DFT results

With HSE06, we obtain for LaCmBr₃Cl₃ (P-6) (+1.5% [11-20] uniaxial strain) a magnetic moment per atom of 0.88 μ_B/atom.
Calculations on RuNi₂Pt₂Pd (P4/mmm) (ε_biax = +2% in the (001) plane) with PBEsol yield a magnetic moment per atom of 0.23 μ_B/atom.
With r2SCAN, we obtain for InAlSb2 (R3m) (+2% biaxial strain in the (0001) plane, other dimensions held) a ⟨dNN⟩ of 2.745 angstrom, a minimum distance from Al to its nearest neighbors of 2.688 angstrom and a maximum first-shell Al–neighbour separation r_max of 2.772 angstrom.
Calculations on Au₄SrAs₂ (R-3m) with mBEEF yield a DOS near EF (about ±0.2 eV) of 0.263 states/eV per atom.
With optB88-vdW, we obtain for CsRbCaFeH₆ (P3m1) a conduction-band effective mass of 0.65 m_e.
With PBEsol, we obtain for La₄NiPt₃Sn₂ (Cm) a R at 589 nm of 51.57 %, a n at 589 nm of 2.995, an extinction coefficient at 589 nm of 2.962, a n at 193 nm of 1.156 and an extinction coefficient at 193 nm of 2.132.
Calculations on URh2Ge2 (I4/mmm) (+0.8% uniaxial strain along [100]) with HSE12s yield a magnetic moment per atom of 0.00 μ_B/atom.
With PBEsol, we obtain for Zr₂Hf₂S₇Se (Cm) a V/N of 22.8 A^3/atom.
Calculations on Li₂TaBiSe₆ (R-3) with PET-OMat-S (machine-learned potential) yield an enthalpy of formation of -0.56 eV per atom.
With r2SCAN, we obtain for ZnPbTeO₆ (P312) a V/N of 12.0 A^3/atom.
With PBEsol+DMFT, we obtain for MnCrB₈ (P2/m) a long-time d-shell moment in the paramagnet (maximum over sites) of 0.500 μ_B, a maximum instantaneous local moment of a d shell of 1.811 μ_B and a quasi-particle mass in units of the bare band mass of 1.672.
Calculations on MgAu₅Ag₂ (I4/mmm) (ε_biax = +0.75% in the (100) plane) with EAM (force field) yield a strain energy of 0.411 meV/atom and a mean biaxial stress (tension positive) of 0.483 GPa.
Calculations on Mn₆Fe₃Co₂Ni (Cm) (ε_biax = +0.5% in the (001) plane) with HSE06 yield a V/N of 10.0 A^3/atom.
Calculations on Ti3W3C4 (P3m1) with MACE-MPA-0 (machine-learned potential) yield a V/N of 12.1 A^3/atom.
Calculations on Ga₄NP₂As (Cm) (+3% [001] uniaxial strain) with r2SCAN yield a V/N of 18.6 A^3/atom.
Calculations on Mg2CuInSe4 (P1) (Cm order with 54% unlike pairs) with HSE06 (remark: doubtful: it includes the strain energy of another functional's geometry) yield a ΔE relative to the Cm ordered structure (46% unlike pairs) of 17.09 meV/atom.
With vdW-DF2, we obtain for YCr₄C₄ (I4/m) (remark: doubtful: it includes the strain energy of another functional's geometry) an enthalpy of formation of -0.22 eV per atom.
Calculations on ScAsS (P4/nmm) with LAK yield an enthalpy of formation of -1.43 eV per atom.
Calculations on sodium hexafluorotitanate (P-31m) (using the Ag₂TiF₆ cell parameters) with PBEsol yield a ⟨dNN⟩ of 2.009 angstrom and an average distance from the Na site to its 6 nearest neighbors of 2.409 angstrom.
With LDA, we obtain for ZrTaW₂C₄ (C2/m) (at p = 1.5 GPa) a DOS near EF (about ±0.2 eV) of 0.243 states/eV per atom.
With PET-OMat-S (machine-learned potential), we obtain for Ga₈N₇Sb (I-42m) a bulk modulus K of 132 GPa.
With PBEsol, we obtain for LiNiC₂O₆ (R-3) a magnetic moment per atom of 0.10 μ_B/atom.
Calculations on MnPd₂Co₃ (C2/m) with PBEsol yield a calculated band gap of 0.00 eV.
With r²SCAN+D3(BJ), we obtain for ZrMo3S8 (Imm2) (+2% biaxial strain in the (010) plane) a maximum first-shell S–neighbour separation r_max of 2.594 angstrom and a strain perpendicular to the (010) plane of -0.726 %.